{"compound": "ZnGa2SiN4", "space_group": "I-42m", "system": "temperature: 300", "method": "Boltzmann equation in PET-MAD, on a structure that the potential relaxed and DFT didn't", "wave-like tunneling fraction of κL at 300 K from the Boltzmann transport equation with a machine learning potential [%]": 0.21, "four-phonon scattering fraction for heat-carrying phonons at 300 K (BTE, MLIP) [%]": 3.3, "thermal-conductivity-weighted median phonon mean free path at 300 K from the BTE with a machine-learning interatomic potential [nm]": 378.8, "κL along a at 300 K (MLIP, BTE) [W/mK]": 76.39, "lattice thermal conductivity κb at 300 K from BTE calculations with an ML potential [W/mK]": 76.39, "κL along c at 300 K (MLIP-BTE) [W/mK]": 69.89}
{"compound": "Lu2CrTh3O12", "space_group": "P-42m", "system": "temperature: 300", "method": "Boltzmann equation in r2SCAN", "average κL at 300 K (BTE, r2SCAN) [W/mK]": 5.44, "minimum over directions of the r2SCAN lattice thermal conductivity (LTC) at 300 K [W/mK]": 2.64, "lattice thermal conductivity anisotropy κ_max/κ_min at 300 K (r2SCAN)": 2.6, "mean relative phonon linewidth at 300 K (r2SCAN) [%]": 2.6, "fractional contribution of intermode tunnelling to κph at T = 300 K from the phonon Boltzmann equation in r2SCAN [%]": 10.91}
{"compound": "ordered SiTe0.5S0.5", "space_group": "P21", "system": "temperature: 300", "method": "derived from AMSET without the carriers' screening of phonons (r2SCAN's bands fitted to HSE06's, with spin-orbit coupling), and from the phonons' Boltzmann equation (r2SCAN+rVV10)", "dimensionless figure of merit at 900 K, optimized over hole concentration, with the phonon thermal conductivity scaled from 300 K": 0.63}
{"compound": "Sc12C5S7", "space_group": "P-31m", "method": "r²SCAN", "magnetization M [μB/atom]": 0.0}